At the N12 level, Ba substituting for Y in YB6 (space group Pm-3m) (1 in 4) shows a near-Fermi-level density of states (DOS, window half-width ≈ 0.4 eV) of 0.113 states/eV per atom.